First-principles data

At the HLE17 level, Al2Se3 (P3m1) shows a computed lowest direct band-gap energy E_dir of 2.675 eV. As measured, Al2Se3 (wurtzite, P63mc) has a band gap of 3.1 eV (298 K). According to DFT-r2SCAN, Pt4Ti3PdSi2Ge2 (I4mm) has a DOS within ~0.4 eV of EF of 0.459 states/eV per atom and an energy of mixing ΔE_mix (reference states: Pt2Pd2SiGe and Pt2Ti2SiGe, both in space group P4mm) of 35.49 meV per atom. At the PET-OMat-S (machine-learned potential) level, NiAu2Zn (P4mm) shows a shear modulus (VRH average) of 23.42 GPa, a VRH-averaged elastic modulus E of 66.41 GPa, a single-crystal elastic constant C11 of 153.5 GPa, a single-crystal elastic constant C12 of 121.0 GPa, a single-crystal elastic constant C13 of 130.9 GPa and a single-crystal elastic constant C33 of 139.0 GPa. At the PET-MAD-S 1.6+D3(BJ) (machine-learned potential) level, ordered ZnSiP0.5As1.5 (C2) shows a volume per atom of 20 Å^3/atom. At the DFT-HSE06 level, a boron atom occupying a nitrogen lattice site (next to 6 Mo) in NbMo2CrN4 (P3m1) (1 of 16 replaced) shows a ΔE_sub of 0.1 eV. According to r²SCAN+D3(BJ), Au3In5Sb (Imm2) has a DOS within ~0.2 eV of EF of 0.299 states/eV per atom. According to DFT-r2SCAN, an indium atom occupying a tin lattice site in Co2Si-type Pd2Sn (1 of 8 replaced) has an a-axis lattice constant of 5.709 Å, a cell length b of 4.310 Å, a c lattice constant of 8.179 Å, a mean dopant-site bond length (CN = 10) of 2.811 Å and a relative variation of the volume per atom of -0.203 %. At the MVS level, Mg2YAg (Cmcm) shows a DOS within ~0.4 eV of EF of 0.546 states/eV per atom. At the DFT-HSE06 level, Ba3Sr2CaO6 (C2) shows an energy of mixing ΔE_mix (reference states: Sr5CaO6 and Ba5CaO6, both in space group C2/m) of 16.10 meV per atom. According to DFT-PBEsol, a (110)-oriented surface of Sc5PtIn4 (P4/mmm) (thickness t = 9.2 Å) has a DOS within ~0.2 eV of EF of 0.792 states/eV per atom. According to PBEsol+DMFT, the (100) surface of CaNi4Sb2 (P42/mnm) (11.3 Å film) has a maximum long-time d-shell magnetic moment in the paramagnetic phase of 0.203 μB, a highest instantaneous on-site magnetic moment of the d electrons of 0.994 μB and a mass enhancement factor of 1.531. According to vdW-DF-cx, HfIrSn (F-43m) (remark: doubtful: it includes the strain energy of another functional's geometry) has a formation energy from the elements of -0.7 eV/atom. At the r²SCAN+rVV10 level, a gold atom occupying a cadmium lattice site (site 2 of 3) in ScCd3InO6 (R3m) (1 of 12 replaced) shows a net μ_spin per cell of 1 μB and a max. atomic spin moment ms of 0.259 μB. According to r²SCAN-L, Au substituting for Al (next to 10 Al and 2 Mo) in MoAl5 (C2/c) (1 in 30) (remark: doubtful: it includes the strain energy of another functional's geometry) has a ΔE_sub of -0.1 eV. According to r²SCAN+SOC, a titanium atom occupying a hafnium lattice site in HfNi2B2 (I4/mmm) (1 of 5 replaced) has a ΔE_sub of 0.4 eV. According to DFT-r2SCAN, an antimony atom occupying a phosphorus lattice site in SrAuP (Immm) (1 of 8 replaced) has an a-axis lattice constant of 4.388 Å, a cell length b of 7.632 Å, a c lattice constant of 8.548 Å, a mean dopant-site bond length (CN = 3) of 2.650 Å and a relative variation of the volume per atom of 2.923 %.